Simulation summary

PET-OMat-S (machine-learned potential) predicts that Fe5CoPt6 (Immm) has a lowest optical phonon frequency at Γ (imaginary shown as negative) of 80.40 cm⁻¹.